Calculated properties

According to HSE03+SOC, BaIn6Al2 [P4/mmm] has a theoretical band gap of 0.00 eV.
At the hybrid DFT (HSE06) level, cubic Cs2HfBr6 shows a theoretical band gap of 4.35 eV.
At the DD-r²SCANH level, monoclinic Sr2GeTe4 [No. 11] shows a theoretical band gap of 1.21 eV.
According to QSGW, trigonal AlSiO3 [No. 162] (+1.5% equibiaxial strain in (0001)) has a theoretical band gap of 8.98 eV.
At the SCAN level, cubic Ge3Bi4 [No. 215] (under 2 GPa pressure) shows a theoretical band gap of 0.00 eV.
According to LDA+U, O'3-NaNiO2 (-0.75% equibiaxial strain in (001)) has a theoretical band gap of 0.51 eV.
According to hybrid DFT (HSE06), Cd2SnS3 [C2/m] (Immm order) (remark: doubtful) has a theoretical band gap of 0.33 eV.
According to rev-vdW-DF2, monoclinic Zr2Sn3Se10 [No. 12] (remark: doubtful: the gap is so narrow that the bands may be crossed or inverted) has a theoretical band gap of 0.10 eV.
At the hybrid DFT (HSE06) level, MgCdZn2O4 [Cmmm] shows a theoretical band gap of 2.53 eV.
At the DFT (LDA) level, trigonal CdZn5SSe5 [No. 156] (-1.6% axial strain in the [11-20] direction) shows a theoretical band gap of 1.10 eV.
At the hybrid DFT (HSE06) level, monoclinic Fe5Ni6Si [No. 12] shows a theoretical band gap of 0.00 eV.
According to hybrid DFT (HSE06), tetragonal Y3Rh2Pt [No. 123] (in the Sc3Rh2Pt lattice) has a theoretical band gap of 0.00 eV.
According to DFT (LDA), cubic ZrRuMnAl [No. 216] (-1.6% axial strain in the [001] direction) has a theoretical band gap of 0.00 eV.
According to r²SCAN+D3(BJ), C14H24Sn2 [C2/m] has a theoretical band gap of 4.78 eV.
According to r²SCAN-L, hexagonal Mg4Pt2GaSn [No. 187] (+0.5% axial strain in the [1-100] direction) has a theoretical band gap of 0.00 eV.
At the r²SCAN+D3(BJ) level, trigonal InGa3Tl4Se8 [No. 156] (in the InGa3Al4Se8 lattice) shows a theoretical band gap of 0.41 eV.